At the PET-OMAD-S (machine-learned potential) level, In8Se (#139) (remark: without LO-TO splitting) shows a highest-frequency Γ mode without LO–TO splitting of 103 cm^-1.
According to GAM, a neutral sodium vacancy in ZrNa2F6 (#162) (27 atoms per supercell) has a net spin magnetic moment per cell of 1 Bohr magnetons and a largest single-site spin moment (m_max) of 0.157 Bohr magnetons.
According to hybrid DFT (HSE06), the (1 1 0) surface of CuPt2Ti (#123) (film 4.6 angstroms in thickness) has a work function Φ of 4.63 eV.
According to PET-MAD-S 1.6+D3(BJ) (machine-learned potential), Ga4Al2SeS5 (#8) has a VRH shear modulus G of 21.04 GPa, an aggregate Young's modulus Y (VRH) of 53.30 GPa, a highest zone-center phonon frequency of the computed cell of 446.1 cm^-1 and a polycrystalline Poisson's ratio ν (Hill average) of 0.266.
According to DFT (r2SCAN), the (100) surface of SrRuIrSi2 (I-4m2) (8.3 Å film) has an average nearest-neighbor distance of 2.501 Å, a height difference between the highest and lowest nuclei in the film of 6.803 Å and a shortest interatomic distance of 2.294 Å.
At the DFT (PBEsol) level, a neutral magnesium-on-tungsten antisite in Pd6WMg (#123) (pure-element reservoirs, 32-atom supercell) shows an energy of formation of -1.78 eV.
According to PET-MAD-S 1.6 (machine-learned potential), GaAl3As4 (#215) has an empirically estimated Vickers hardness of 6.022 GPa, a vL (polycrystal) of 5.422 km s⁻¹, an isotropic aggregate VS of 3.126 km s⁻¹ and a Debye characteristic temperature from elastic data of 363.9 K.
According to DFT (r2SCAN), an ultrathin sheet of CrTa2S5Se (#8) (1 layer thick) has an electronic density of states near the Fermi level (within about 0.2 eV) of 0.365 states/eV per atom, a near-EF spin polarization of -100 % and a largest single-site spin moment (m_max) of 2.259 Bohr magnetons.
At the DFT (r2SCAN) level, the (0 0 1) surface of SnZr2La (#63) (film 6.6 angstroms in thickness) (remark: doubtful: it includes the strain energy of another functional's geometry) shows a surface formation energy of 1.38 J/m^2.
At the MS2 level, Cs2K2CdAs2 (R-3m) (remark: doubtful: it includes the strain energy of another functional's geometry) shows an enthalpy of formation of -0.42 eV per atom.
According to DFT (r2SCAN), cadmium at the gold position (14-fold site) in Au3Mg4As (#166) (1 of 12 replaced) has an electronic density of states near the Fermi level (within about 0.4 eV) of 0.260 states/eV per atom.
According to vdW-DF-cx, Zr2Pt2Te3Se5 (Pm) (remark: doubtful: it includes the strain energy of another functional's geometry) has an enthalpy of formation of -0.77 eV per atom.
At the DFT (r2SCAN) level, neutral interstitial hydrogen in Ir4TiLa2Ge3 (#115) (30 atoms per supercell) shows a largest displacement of a host atom of 0.113 Å.
At the DFT (r2SCAN) level, the (0 0 1) surface of Sn2InNi8 (#71) (film 16.4 angstroms in thickness) shows a calculated electronic band gap of 0.00 eV.
According to hybrid DFT (HSE06), iron at the nickel position in Zn3Ni2Ca (#191) (1 of 12 replaced) (remark: doubtful) has an electronic density of states near the Fermi level (within about 0.4 eV) of 0.363 states/eV per atom.
According to MACE-MPA-0 (machine-learned potential), iron at the nickel position in NiMnN2 (#122) (1 of 8 replaced) has a ΔE_sub of -0.41 eV.